GGA-PBEsol run on ZnGaAlO4 [Imma, orthorhombic], point defect Ag_Zn, 1 out of 4 finished: theoretical gap between filled and empty levels = 0.000 eV
GGA-PBEsol run on CoAl2 [P-3m1, trigonal], neutral point defect V_Co, 27-atom host supercell, Al-rich regime finished: formation energy = 1.1 eV
r²SCAN run on ordered Sn0.25Si0.75C [P-43m, cubic] finished: lattice constant a = 4.526 Å
GGA-PBEsol run on Heusler MnFe2Al [Fm-3m], Zn substituting for Fe, 1 in 16 (remark: not the ground state) finished: density of states within about 0.4 eV of the Fermi level = 0.892 states/eV per atom, spin polarisation near the Fermi level = 69.52 %, net spin moment of the cell = 16.11 μB, largest spin moment on one atom = 2.134 μB
r2SCAN+SOC run on ZnSnAsSb(11-20) slab [R3m, rhombohedral], film thickness 6.4 Å finished: work function = 5.0 eV
revPBE run on ordered Cd0.5Zn0.5S0.5Se0.5(11-20) slab [P3m1, trigonal], film thickness 8.2 Å finished: electron affinity = 3.9 eV
GGA-PBEsol run on VPtNi(001) slab [C2/c, monoclinic], film thickness 6.4 Å finished: work function = 5.1 eV
MACE-MPA-0 (machine-learned potential) run on Be3Mn(111) slab [Pm-3m, cubic], film thickness 9.3 Å finished: surface energy = 2.2 J/m2